Computed values

Within PBEsol, the Mg_Ir⁰ defect (6-fold site) in hexagonal Laves phase Ir2Mg (36-atom cell, Ir-rich) is found to have a formation energy of 0.91 eV.